Calculated properties

Task: estimate the r2SCAN+D3(BJ) result for C15H7Cl2N4O2 in P21/c (at 0.5 GPa).
Answer: conduction-band effective mass 0.91 mₑ

Q: What does DFT-r2SCAN give for the barium magnesium copper antimonide Ba3Mg2Cu2Sb4 in P-3m1?
A: The conduction-band effective mass is 0.63 mₑ.

Q: What does BLYP give for beta-Li3N in P63/mmc (+1.5% shear strain between [11-20] and [1-100])?
A: The conduction-band effective mass is 0.39 mₑ.

Task: estimate the DFT-PBEsol result for barium zinc oxide in P3121 (under uniaxial strain of +2% in the [0001] direction).
Answer: conduction-band effective mass 0.38 mₑ

Task: estimate the DFT-r2SCAN result for the magnesium cadmium tin oxide Mg2CdSn3O6 in Cm.
Answer: conduction-band effective mass 0.29 mₑ

Q: What does WC give for the lead cadmium beryllium sulfide Pb2CdBeS4 in P3m1 (at the lattice parameters of Pb2CdBeSe4)?
A: The conduction-band effective mass is 0.92 mₑ.

Task: estimate the DFT-PBEsol result for InAlGe2O7 in C2/m.
Answer: conduction-band effective mass 0.30 mₑ

Task: estimate the TM result for Sn2HfSiO6 in R3.
Answer: conduction-band effective mass 0.96 mₑ

Task: estimate the DFT (LDA) result for the copper scandium selenide CuScSe2 in P3m1.
Answer: conduction-band effective mass 0.64 mₑ

Task: estimate the DFT-r2SCAN result for ordered Ga0.8Al0.2As in I-4 (biaxially strained by +1.5% in the (001) plane).
Answer: conduction-band effective mass 0.06 mₑ

Task: estimate the DFT-r2SCAN result for KPH in P1 (under uniaxial strain of +3% in the [100] direction) (remark: doubtful: this method may have relaxed the cell to another structure than the given one).
Answer: conduction-band effective mass 0.52 mₑ

Task: estimate the DFT-PBEsol result for ordered Mg0.6Hg0.4Se in I-4m2 (biaxially strained by +0.75% in the (001) plane).
Answer: conduction-band effective mass 0.09 mₑ